{"formula": "monoclinic HfO2", "case": "La_Hf–Nb_Hf pair, charge -1, spin 1/2, about C1 symmetry, nucleus: O with 1 Hf at 2.01 Å, 1 Nb at 2.02 Å and 1 La at 2.39 Å, 2.02 Å from the atom with the most spin", "xc": "hybrid DFT (HSE06)", "isotropic ¹⁷O hyperfine coupling a [MHz]": 3.25, "axial ¹⁷O hyperfine coupling b (A∥ = a + 2b) [MHz]": -5.08, "quadrupole coupling eQVzz/h of ¹⁷O [MHz]": -2.16, "field-gradient asymmetry η": 0.85, "net spin on the atom (in its Voronoi cell) [electrons]": 0.041, "net p spin on the atom (in its PAW sphere) [electrons]": 0.010}
{"formula": "sinoite (Si2N2O)", "case": "Al_Si–B_Si pair, charge 0, spin 1, about C1 symmetry, nucleus: O with 1 B at 1.44 Å and 1 Si at 1.63 Å, 2.42 Å from the atom with the most spin", "xc": "DD-PBE0 on HSE06 geometries", "isotropic ¹⁷O hyperfine coupling a [MHz]": -17.5, "axial ¹⁷O hyperfine coupling b (A∥ = a + 2b) [MHz]": 3.03, "quadrupole coupling eQVzz/h of ¹⁷O [MHz]": -6.90, "net spin on the atom (in its Voronoi cell) [electrons]": 0.066}
{"formula": "ordered Hf0.5Zr0.5O2", "sg": "No. 7", "case": "Rh_Hf defect, polar orthorhombic phase, Hf and Zr in alternate (001) planes, charge -2, spin 1/2, about C1 symmetry, nucleus: O with 2 Zr at 1.96 to 2.05 Å and 1 Rh at 2.26 Å, 2.26 Å from the atom with the most spin", "xc": "PBEsol on HSE06 geometries", "isotropic ¹⁷O hyperfine coupling a [MHz]": -62.2, "axial ¹⁷O hyperfine coupling b (A∥ = a + 2b) [MHz]": -15.9, "quadrupole coupling eQVzz/h of ¹⁷O [MHz]": -2.16, "net spin on the atom (in its Voronoi cell) [electrons]": 0.105}
{"formula": "monoclinic ZrO2", "case": "Cr_Zr defect, charge -2, spin 2, about C1 symmetry, nucleus: O with 3 Zr at 2.06 to 2.15 Å, 3.32 Å from the atom with the most spin", "xc": "hybrid DFT (HSE06)", "isotropic ¹⁷O hyperfine coupling a [MHz]": -1.10, "axial ¹⁷O hyperfine coupling b (A∥ = a + 2b) [MHz]": -0.51, "quadrupole coupling eQVzz/h of ¹⁷O [MHz]": -0.65, "field-gradient asymmetry η": 0.67, "net spin on the atom (in its Voronoi cell) [electrons]": 0.013, "net s spin on the atom (in its PAW sphere) [electrons]": 0.001}
{"formula": "4H-SiC", "case": "O_C–S_C pair, 4H polytype, charge +1, spin 1/2, on the hexagonal site of C and the hexagonal site of C, about C1 symmetry, nucleus: O with 3 Si at 1.77 to 1.87 Å, part of the defect, 1.81 Å from the atom with the most spin", "xc": "hybrid DFT (HSE06)", "remark": "probably depends on the cell's size; sensitive to the k-mesh", "isotropic ¹⁷O hyperfine coupling a [MHz]": -95.7, "axial ¹⁷O hyperfine coupling b (A∥ = a + 2b) [MHz]": -1.53, "quadrupole coupling eQVzz/h of ¹⁷O [MHz]": 6.65, "field-gradient asymmetry η": 0.31, "net spin on the atom (in its Voronoi cell) [electrons]": 0.026, "net s spin on the atom (in its PAW sphere) [electrons]": 0.010}
{"formula": "hexagonal GeO2", "case": "N_O–Y_Ge pair, charge 0, spin 1, about C1 symmetry, nucleus: O with 2 Ge at 1.75 Å, 3.17 Å from the atom with the most spin", "xc": "hybrid DFT (HSE06)", "isotropic ¹⁷O hyperfine coupling a [MHz]": -3.14, "axial ¹⁷O hyperfine coupling b (A∥ = a + 2b) [MHz]": -0.90, "quadrupole coupling eQVzz/h of ¹⁷O [MHz]": -7.47, "field-gradient asymmetry η": 0.65, "net spin on the atom (in its Voronoi cell) [electrons]": 0.010, "net s spin on the atom (in its PAW sphere) [electrons]": 0.001}
{"formula": "tetragonal SrTiO3", "sg": "I4/mcm", "case": "Ir on Ti's site, charge +2, spin 3/2, about C1 symmetry, nucleus: O with 1 Ir at 1.92 Å, 1 Ti at 2.06 Å and 2 Sr at 2.69 to 2.72 Å, 1.92 Å from the atom with the most spin", "xc": "DD-PBE0 on HSE06 geometries", "remark": "some of the distortion may be the host's own", "isotropic ¹⁷O hyperfine coupling a [MHz]": -3.23, "axial ¹⁷O hyperfine coupling b (A∥ = a + 2b) [MHz]": 5.11, "quadrupole coupling eQVzz/h of ¹⁷O [MHz]": -5.15, "net spin on the atom (in its Voronoi cell) [electrons]": 0.184}
{"formula": "α-Al2O3", "sg": "No. 167", "case": "Hg_Al defect, charge +1, spin 1, about C3 symmetry, nucleus: O with 4 Al at 1.84 to 2.01 Å, 4.2 Å from the atom with the most spin, mean of 3 alike", "xc": "PBEsol on HSE06 geometries", "isotropic ¹⁷O hyperfine coupling a [MHz]": -2.97, "axial ¹⁷O hyperfine coupling b (A∥ = a + 2b) [MHz]": -2.45, "quadrupole coupling eQVzz/h of ¹⁷O [MHz]": 1.98, "net spin on the atom (in its Voronoi cell) [electrons]": 0.029}
{"formula": "β-Ga2O3", "case": "Fe_Ga–Mg_Ga pair, charge +1, spin 3/2, on the Ga site with 6 O at a mean 2.00 Å and the Ga site with 6 O at a mean 2.00 Å, about C1 symmetry, nucleus: O with 1 Fe at 1.91 Å and 3 Ga at 1.92 to 2.20 Å, 1.91 Å from the atom with the most spin", "xc": "DD-PBE0 on HSE06 geometries", "remark": "the ground state is unsure", "isotropic ¹⁷O hyperfine coupling a [MHz]": -2.21, "axial ¹⁷O hyperfine coupling b (A∥ = a + 2b) [MHz]": 5.96, "quadrupole coupling eQVzz/h of ¹⁷O [MHz]": -5.94, "net spin on the atom (in its Voronoi cell) [electrons]": -0.086}
{"formula": "zircon-type ZrSiO4", "case": "La_Zr–H_i pair, charge -1, spin 1/2, about C1 symmetry, nucleus: O with 1 H at 0.99 Å, 1 Si at 1.68 Å, 1 Zr at 2.36 Å and 1 La at 2.57 Å, 2.36 Å from the atom with the most spin", "xc": "DD-PBE0 on HSE06 geometries", "remark": "this charge is never the stable one", "isotropic ¹⁷O hyperfine coupling a [MHz]": 5.67, "axial ¹⁷O hyperfine coupling b (A∥ = a + 2b) [MHz]": -0.72, "net spin on the atom (in its Voronoi cell) [electrons]": 0.026}
{"formula": "rutile SnO2", "case": "Ni_Sn defect, charge -2, spin 1, about D2h symmetry, nucleus: O with 2 Sn at 2.01 Å and 1 Ni at 2.08 Å, 2.08 Å from the atom with the most spin, mean of 2 alike", "xc": "PBEsol on HSE06 geometries", "remark": "not a gapped ground state in this method", "isotropic ¹⁷O hyperfine coupling a [MHz]": -33.8, "axial ¹⁷O hyperfine coupling b (A∥ = a + 2b) [MHz]": -4.05, "quadrupole coupling eQVzz/h of ¹⁷O [MHz]": 6.53, "net spin on the atom (in its Voronoi cell) [electrons]": 0.063}
{"formula": "hexagonal La2O3", "sg": "P-3m1", "case": "Cr on La's site, charge -1, spin 2, about C1 symmetry, nucleus: O with 1 Cr at 2.11 Å and 5 La at 2.67 to 2.97 Å, 2.11 Å from the atom with the most spin", "xc": "PBEsol on HSE06 geometries", "isotropic ¹⁷O hyperfine coupling a [MHz]": 0.78, "axial ¹⁷O hyperfine coupling b (A∥ = a + 2b) [MHz]": 1.55, "quadrupole coupling eQVzz/h of ¹⁷O [MHz]": -2.18, "net spin on the atom (in its Voronoi cell) [electrons]": 0.041}
{"formula": "alpha-quartz SiO2", "sg": "P3221", "case": "As on Si's site next to Sn on Si's site, charge 0, spin 1/2, about C1 symmetry, nucleus: O with 1 Si at 1.63 Å and 1 As at 1.83 Å, 1.83 Å from the atom with the most spin", "xc": "hybrid DFT (HSE06)", "remark": "this charge is never the stable one", "isotropic ¹⁷O hyperfine coupling a [MHz]": -138, "axial ¹⁷O hyperfine coupling b (A∥ = a + 2b) [MHz]": -37.7, "quadrupole coupling eQVzz/h of ¹⁷O [MHz]": -6.16, "field-gradient asymmetry η": 0.60, "net spin on the atom (in its Voronoi cell) [electrons]": 0.220, "net s spin on the atom (in its PAW sphere) [electrons]": 0.017}
{"formula": "hafnon (HfSiO4)", "case": "B_Si–N_O pair, charge -1, spin 1/2, about Cs symmetry, nucleus: O with 1 Si at 1.62 Å and 2 Hf at 2.11 to 2.25 Å, 2.86 Å from the atom with the most spin, mean of 2 alike", "xc": "DD-PBE0 on HSE06 geometries", "isotropic ¹⁷O hyperfine coupling a [MHz]": -2.21, "axial ¹⁷O hyperfine coupling b (A∥ = a + 2b) [MHz]": -1.42, "net spin on the atom (in its Voronoi cell) [electrons]": 0.006}
{"formula": "wurtzite AlN", "case": "O_N–Zr_Al pair, charge +1, spin 1/2, about Cs symmetry, nucleus: O with 3 Al at 1.88 to 1.92 Å and 1 Zr at 2.20 Å, part of the defect, 2.2 Å from the atom with the most spin", "xc": "DD-PBE0 on HSE06 geometries", "isotropic ¹⁷O hyperfine coupling a [MHz]": -6.31, "axial ¹⁷O hyperfine coupling b (A∥ = a + 2b) [MHz]": -5.96, "quadrupole coupling eQVzz/h of ¹⁷O [MHz]": 1.63, "net spin on the atom (in its Voronoi cell) [electrons]": 0.066}
{"formula": "InGaZnO4", "sg": "P2/m", "case": "W on In's site, Ga and Zn ordered in rows, charge +1, spin 1, on the In site with 6 O at a mean 2.19 Å, about C2h symmetry, nucleus: O with 1 Ga at 1.96 Å and 3 In at 2.19 to 2.23 Å, 3.94 Å from the atom with the most spin, mean of 4 alike", "xc": "r2SCAN on HSE06 geometries", "remark": "sensitive to the k-mesh; in a test radical the isotropic part was over 25% off the all-electron value", "isotropic ¹⁷O hyperfine coupling a [MHz]": -3.72, "axial ¹⁷O hyperfine coupling b (A∥ = a + 2b) [MHz]": -0.56}
{"formula": "beta-Si3N4", "sg": "No. 176", "case": "Hf_Si–O_N pair, charge 0, spin 1/2, on the N site with 3 Si at a mean 1.73 Å, about Cs symmetry, nucleus: O with 2 Si at 1.70 Å and 1 Hf at 2.08 Å, part of the defect, 2.08 Å from the atom with the most spin", "xc": "DD-PBE0 on HSE06 geometries", "remark": "this charge is never the stable one", "isotropic ¹⁷O hyperfine coupling a [MHz]": 2.92, "axial ¹⁷O hyperfine coupling b (A∥ = a + 2b) [MHz]": -2.18, "quadrupole coupling eQVzz/h of ¹⁷O [MHz]": -5.07, "net spin on the atom (in its Voronoi cell) [electrons]": 0.033}
{"formula": "rutile TiO2", "sg": "P42/mnm", "case": "Mg on Ti's site next to a vacancy of O, charge +1, spin 1/2, about C1 symmetry, nucleus: O with 3 Ti at 1.92 to 2.10 Å, 2.59 Å from the atom with the most spin", "xc": "DD-PBE0 on HSE06 geometries", "remark": "this charge is never the stable one", "isotropic ¹⁷O hyperfine coupling a [MHz]": -9.45, "axial ¹⁷O hyperfine coupling b (A∥ = a + 2b) [MHz]": -10.8, "net spin on the atom (in its Voronoi cell) [electrons]": 0.064}
{"formula": "B4 ZnO", "case": "Cu_Zn–Mg_Zn pair, charge 0, spin 1/2, about C1 symmetry, nucleus: O with 1 Cu at 1.89 Å and 3 Zn at 1.99 Å, 1.89 Å from the atom with the most spin", "xc": "DD-PBE0 on HSE06 geometries", "isotropic ¹⁷O hyperfine coupling a [MHz]": -39.1, "axial ¹⁷O hyperfine coupling b (A∥ = a + 2b) [MHz]": -17.8, "quadrupole coupling eQVzz/h of ¹⁷O [MHz]": -1.93, "net spin on the atom (in its Voronoi cell) [electrons]": 0.101}
{"formula": "MgO", "sg": "Fm-3m", "case": "N on O's site next to a vacancy of Mg, charge +1, spin 1, about Cs symmetry, nucleus: O with 5 Mg at 2.00 to 2.07 Å, 2.97 Å from the atom with the most spin", "xc": "DD-PBE0 on HSE06 geometries", "isotropic ¹⁷O hyperfine coupling a [MHz]": -2.07, "axial ¹⁷O hyperfine coupling b (A∥ = a + 2b) [MHz]": -1.30, "quadrupole coupling eQVzz/h of ¹⁷O [MHz]": 1.07, "net spin on the atom (in its Voronoi cell) [electrons]": 0.011}